{"compound": "SnHgSeTe", "system": "2D sheet", "method": "GGA-PBEsol", "remark": "doubtful", "ionisation energy [eV]": 4.82}